formula  symmetry  case  theory  change in the relaxation volume on pairing [Å³]  largest displacement of a host atom [Å]  Bader charge of Mo [e]  shortest Mo-Ru distance [Å]  displacement of Mo off the lattice site [Å]  Bader charge of H [e]
Ru  P63/mmc  Mo-H pair (Mo on Ru's site and interstitial H), 96-site supercell, 4.51 Å apart, sharing 1 host neighbour, H beside 6 Ru  r²SCAN  -0.1  0.05  0.83  2.62  0.01  -0.20